Computed values

| compound | symmetry | system | theory | result |
|---|---|---|---|---|
| InGaO3 | R3c | -1% biaxial strain in the (10-10) plane | GGA-PBEsol | lattice parameter c 13.67 Å; volumetric mass density 7.064 g/cm³; mean NN distance 1.971 Å; minimum first-shell distance around In 2.103 Å; maximum distance from In to its first-shell neighbors 2.265 Å; ε_⊥ (normal to the (10-10) plane) 0.852 % |
| tetragonal W3MoO12 | #123 | under biaxial strain of -1.2% in the (110) plane | r²SCAN | cell length a 7.599 Å; lattice parameter c 3.759 Å; volumetric mass density 6.423 g/cm³; mean NN distance 1.888 Å; minimum first-shell distance around W 1.879 Å; maximum distance from W to its first-shell neighbors 1.905 Å |
| orthorhombic WVO4 | #65 | - | GGA-PBEsol | N(E) within ~0.2 eV of E_F 0.497 states/eV per atom; DOS spin polarization near E_F 47.42 %; largest atomic spin magnetic moment 1.578 μB |
| monoclinic HfZrSiGeO8 | #8 | - | HSE06+D3(BJ) | calculated band gap E_g 5.4 eV |